DFT results

r2SCAN+rVV10 gives a (010) surface slab of FeTe2 (about 9 Å thick, with S for the outermost Te) (remark: doubtful) a DOS within ~0.2 eV of EF of 0.485 states/eV per atom, a spin polarization P close to the Fermi level of 4.45 % and a largest atomic spin magnetic moment of 2.405 μB.
DFT (r2SCAN) predicts that a neutral vacant niobium site (Va_Nb) (next to 6 C) in Nb5C2N3 [P-6m2] (40-atom cell, from the pure elements) (remark: doubtful: it includes the strain energy of another functional's geometry) has a ΔEf of 4.32 eV.